1. Ba$_{4}$O$_{3}$ (space group No. 166), neutral O vacancy (V$_{O}$): r2SCAN+rVV10 change of the net moment by a vacancy 0.00 μB
2. cubic sodium molybdate, neutral O vacancy (V$_{O}$): r2SCANh change of the net moment by a vacancy 0.00 μB
3. Ca$_{4}$Ge$_{2}$S$_{3}$ (space group No. 164), neutral S vacancy (V$_{S}$): r2SCAN+rVV10 change of the net moment by a vacancy 0.00 μB
4. Hg$_{4}$Ti$_{6}$Ta$_{4}$O$_{25}$ (space group No. 13), neutral O vacancy (V$_{O}$): r2SCAN+U change of the net moment by a vacancy 0.00 μB
5. NiV$_{9}$O$_{15}$ (space group No. 2), neutral O vacancy (Vac$_{O}$): r²SCAN change of the net moment by a vacancy 2 μB
6. Mg$_{2}$CdAs$_{2}$ (space group No. 186), neutral Mg vacancy (V$_{Mg}$): r²SCAN change of the net moment by a vacancy 0.00 μB
7. HfTi4N (space group C2/c), neutral N vacancy: r²SCAN change of the net moment by a vacancy 0.00 μB
8. huanzalaite (magnesium tungstate), neutral O vacancy (V$_{O}$): r2SCAN+U change of the net moment by a vacancy 0.00 μB